trigonal MgCd2Hg3Se6 (P3m1, No. 156), +3% uniaxial strain along [1-100] by PET-OMat-S (machine-learned potential) → energy difference ΔE with respect to the unstrained lattice 3.592 meV/atom, uniaxial normal stress (compression negative) 1.307 GPa
tetragonal Hg2BrI (I4mm, No. 107) by SevenNet-0 (machine-learned potential) → heat of formation -0.44 eV/atom
hexagonal Mn6SnBi (P-6m2, No. 187), -3% biaxial strain in the (11-20) plane by GGA-PBE → largest local spin magnetic moment μ_spin 1.735 μ_B, energy difference ΔE with respect to the unstrained lattice 21.46 meV/atom, average in-plane stress (tensile positive) -8.368 GPa
tetragonal TiNbCu2 (P4mm, No. 99), on the lattice of TiMoCu2 by GGA-PBEsol → N(E) within ~0.2 eV of EF 0.629 states/eV per atom, ⟨vF⟩ 3.197 10⁵ m/s
RbSbF6 (R-3) by PBE0@PBE → calculated band gap Eg 8.27 eV
orthorhombic Sn2Si5Ge7 (Imm2, No. 44), Imm2 order with 48% unlike pairs by DFT-LDA (remark: doubtful: it includes the strain energy of another functional's geometry) → heat of formation 0.05 eV/atom
monoclinic In2GeSiO7 (Cm, No. 8), +1.5% biaxial strain in the (001) plane by r2SCAN meta-GGA → average volume per atom 12.7 A^3/atom
Ni (Fm-3m) by DFT-LDA → net magnetization 0.61 μB per atom [measured: saturation moment per atom = 0.6 μB (bulk value)]
orthorhombic GaB3N3P (Pmm2, No. 25), at 8 GPa by rev-vdW-DF2 (remark: doubtful) → CBM effective mass 0.57 m0
trigonal CrMnSTe (P3m1, No. 156) by GGA-PBEsol → N(E) within ~0.2 eV of EF 0.546 states/eV per atom, ⟨vF⟩ 2.651 10⁵ m/s, spin polarization near the Fermi level -63.03 %, largest local spin magnetic moment μ_spin 3.489 μ_B
orthorhombic InAu3O2 (Pmma, No. 51) by GGA-PBEsol (remark: doubtful) → heat of formation -0.05 eV/atom
SnAsSe, two-dimensional (2D) nanosheet by PET-OMAD-S (machine-learned potential) → heat of formation -0.13 eV/atom
monoclinic Cd2TeSe (Cm, No. 8), -1.5% uniaxial strain along [010] by GGA-PBE → directionally averaged hole effective mass (harmonic mean) 0.139 m0, energy difference ΔE with respect to the unstrained lattice 0.991 meV/atom, uniaxial normal stress (compression negative) -0.609 GPa
L12 Au3Ni, at 6 GPa by GGA-PBE (remark: doubtful) → N(E) within ~0.2 eV of EF 0.605 states/eV per atom
pseudobrookite iron(III) titanate, +3% biaxial strain in the (100) plane by PBE+U → largest local spin magnetic moment μ_spin 4.159 μ_B
cubic BaSrHfZrO6 (F-43m, No. 216) by r2SCAN meta-GGA → calculated band gap Eg 3.99 eV
rhombohedral AgIn2 (R3m, No. 160), -1.5% uniaxial strain along [11-20] by GGA-PBE → a-axis length 3.474 Å, lattice constant c 20.84 Å, crystal density 7.831 g/cm³, mean NN distance 2.956 Å, shortest In–neighbor distance in the first coordination shell 2.951 Å, maximum first-shell bond length around indium 3.474 Å
rhombohedral Na3SI (R3m, No. 160) by GGA-PBE (remark: without LO-TO splitting) → highest phonon wavenumber at q = 0 (without LO–TO splitting) 304 cm⁻¹
trigonal NiPtCo (P3m1, No. 156) by GGA-PBE (remark: not the ground state; doubtful: it includes the strain energy of another functional's geometry) → heat of formation 0.05 eV/atom
tetragonal barium metatitanate by GGA-PBEsol → lowest zone-center optical phonon frequency (negative if imaginary) -116.5 cm⁻¹, orientationally averaged electronic relative permittivity εr,∞ 6.198, directionally averaged long-wavelength refractive index 2.490 [measured: electronic permittivity = 5.76 (approximate, square of visible refractive index 2.4), refractive index = 2.4 (average index)]
hexagonal WMo3O8 (P-6m2, No. 187) by rev-vdW-DF2 → average volume per atom 11.5 A^3/atom
AgCuN (P-6m2) by GGA-PBEsol → heat of formation 0.57 eV/atom
CaSrSn2O6 (P4/mmm) by RPBE → CBM effective mass 0.20 m0
trigonal silver aluminum ditelluride (AgAlTe2) (P-3m1, No. 164) by GGA-PBE → lowest zone-center optical phonon frequency (negative if imaginary) 43.63 cm⁻¹